Al(N(CH3)2)2(Me-AMD) adsorbed on the Al/Sc-terminated Al3Sc(111) surface, Me-amd: N,N'-dimethylacetamidinate by r²SCAN+rVV10//rev-vdW-DF2 (remark: the same calculation in rev-vdW-DF2 missed its lab check on binding energies) => harmonic free energy of adsorption at 10 Pa and 200 °C -0.20 eV, harmonic free energy of adsorption at 10 Pa and 300 °C 0.14 eV, harmonic free energy of adsorption at 10 Pa and 400 °C 0.49 eV
4H-carborundum, Os_Si, lowest-energy structure taken separately for each charge by HSE (remark: not checked against measurements) => relaxation volume for q = +1, E_F at the VBM 5.5 Å³, ΔV_rel (q = +1, E_F = E_C) 5.9 Å³, dΔE_f/dε for (001) in-plane biaxial strain (positive in tension), q = +1, ε_F = 0 at the VBM -192 meV/%, dE_f/dε for uniaxial stress ∥ [100] (ε > 0 in tension, q = +1, E_F = E_VBM, min. over orientations) -81 meV/%, formation energy change per unit tensile strain under [100] uniaxial stress, highest value over orientations, q = +1, E_F at the valence band maximum -67 meV/%
reaction Mo(N(CH3)2)* → Mo(CH3NCH2)* + H* on Mo(321) by harmonic transition-state theory on optB88-vdW//rev-vdW-DF2 (remark: the same calculation in rev-vdW-DF2 missed its lab check on barriers) => log10 of the forward rate constant in s⁻¹ at 200 °C 8.7, log10 of the forward rate constant in s⁻¹ at 300 °C 9.4, log10 of the forward rate constant in s⁻¹ at 400 °C 9.8, log10 of the reverse rate constant in s⁻¹ at 300 °C, per site at unit coverages 2.7
lanthanum interstitial in amorphous Si2N2O, q = +1, midgap Fermi level, mean over the most stable site in each supercell by r²SCAN (remark: not checked against measurements; a learned potential made the glass; the guest binds to a flaw of the glass in some cells; the glass settled further in some cells) => solution energy relative to bulk La -2.79 eV, E_sol vs. isolated La atom -6.71 eV
monoclinic hafnium zirconate (Pc, no. 7), nearest-neighbor C_O–Vac_O pair, polar orthorhombic phase, Hf and Zr in alternate (001) planes, charge +1, spin 1/2, on the O site with 2 Hf and 2 Zr at a mean 2.19 Å and the O site with 2 Hf and 2 Zr at a mean 2.19 Å, about C1 symmetry, nucleus: O with 2 Hf at 2.03 to 2.21 Å and 1 Zr at 2.11 Å, 2.53 Å from the atom with the most spin by DD-PBE0 on HSE06 geometries (remark: this charge is never the stable one) => ¹⁷O hyperfine coupling (A_xx + A_yy + A_zz)/3 -37.2 MHz, axial component of the ¹⁷O hyperfine tensor, (A∥ − A_iso)/2 -12.0 MHz, ¹⁷O quadrupole coupling constant 1.87 MHz, N↑ − N↓ in the atom's Voronoi cell 0.077 electrons
a 5-atom Ag cluster on bare ZrN(100), unreacted with the surface by GGA-PBEsol (remark: the same calculation in r2SCAN+rVV10 missed its lab check; a larger cell may hold a lower, longer shape) => energy of the heaped or upright form less the flat-lying form 0.22 eV
LaScO3 in its perovskite form, stress-free Pnma structure, pseudocubic axes a ≤ b ≤ c, single domain, 0 K, constant strain by DFT-LDA => minimum eigenvalue of the total (electronic + ionic) dielectric tensor 28.1, intermediate principal static dielectric constant 30.5, static dielectric constant κ along the highest-permittivity principal axis 30.6
monoclinic ZrO2 (P21/c), interstitial Zr, charge +3, spin 1/2, about C1 symmetry, nucleus: Zr with 7 O at 2.03 to 2.38 Å and 1 Zr at 2.57 Å, part of the defect and with the most spin by PBEsol on HSE06 geometries (remark: hardly checked against measurements for such a metal; much of the isotropic part may be the PAW potential's error; the isotropic part is numerically unsure by about 3 MHz; the orbital term is left out, and may be large; the isotropic part lacks core polarization) => isotropic hyperfine parameter a for zirconium-91 28.2 MHz